transition-state theory on ωB97M-V//r2SCAN+rVV10 run on dried amorphous SiO2, with strained, exposed Si and 1.4 free OH per nm², reaction PH2(tBu) → PH(tBu)* + H* (opening one of the surface's Si-O bonds; PH2(tBu) = (tert-butyl)phosphine), 1.45 nm² cell, gas at 10 Pa (remark: r2SCAN+rVV10 missed its lab check on sticking probabilities; one patch of a glass that a learned potential made; the product can fall back, so it assumes a further step that takes 1 s; the slab has a lower form; with estimated vibrations) finished: log10(r_net / s⁻¹) per site at 150 °C, competing reactions neglected = -5.9, log10(r_net / s⁻¹) per site at 250 °C, competing reactions neglected = -7.1, log10(r_net / s⁻¹) per site at 350 °C, competing reactions neglected = -8.1, log10(r_net / s⁻¹) per site at 450 °C, competing reactions neglected = -8.7